tetragonal Y5In [P4/mmm] | SevenNet-0 (machine-learned potential) | lowest zone-center optical phonon frequency (negative if imaginary): 29.98 cm^-1
NbGe2 [Fddd] | DFT-HSE06 | lowest zone-center optical phonon frequency (negative if imaginary): 107.3 cm^-1
KAuO2 [Cmcm] | DFT-PBEsol | lowest zone-center optical phonon frequency (negative if imaginary): 86.59 cm^-1 | mean electronic dielectric constant ε∞: 3.567 | directionally averaged long-wavelength refractive index: 1.889
triclinic YCuTe2O8 [P-1] | DFT-PBEsol | lowest zone-center optical phonon frequency (negative if imaginary): -93.93 cm^-1
tetragonal TiTaCu [P4/nmm], at a pressure of 6 GPa | DFT-r2SCAN | lowest zone-center optical phonon frequency (negative if imaginary): 105.3 cm^-1
trigonal Th2NBiO [P3m1] | SevenNet-0 (machine-learned potential) | lowest zone-center optical phonon frequency (negative if imaginary): 59.00 cm^-1
Mg4SSe3 [Pm-3m], -0.8% uniaxial strain along [110] | DFT-PBEsol | lowest zone-center optical phonon frequency (negative if imaginary): 79.57 cm^-1
CrRu2Ga [Fm-3m] | DFT-PBEsol | lowest zone-center optical phonon frequency (negative if imaginary): 198.3 cm^-1
tetragonal ScCuAl2 [P4/mmm] | HISS | lowest zone-center optical phonon frequency (negative if imaginary): 118.1 cm^-1
monoclinic SrBi2O4 [C2/m] | PET-OMAD-S+D3(BJ) (machine-learned potential) | lowest zone-center optical phonon frequency (negative if imaginary): 43.38 cm^-1
trigonal Cd3Zn3SeTe5 [P3m1], at a pressure of 0.5 GPa | DFT-PBEsol | lowest zone-center optical phonon frequency (negative if imaginary): 19.68 cm^-1
tetragonal ScHfIr2 [P4/mmm] | SevenNet-l3i5 (machine-learned potential) | lowest zone-center optical phonon frequency (negative if imaginary): 75.74 cm^-1